Computed values

| crystal | symmetry | system | method | remark | result |
|---|---|---|---|---|---|
| rhombohedral In₄AlAs₅ | R3m | - | GGA-PBEsol | without LO-TO splitting | highest optical phonon frequency at Γ 349 cm^-1 |
| K2NiF4-type Ca2SiO4 | I4/mmm | -1% biaxial strain in the (100) plane | GGA-PBEsol | - | strain energy per atom 2.268 meV atom⁻¹; mean in-plane normal stress in the tension-positive convention -3.518 GPa |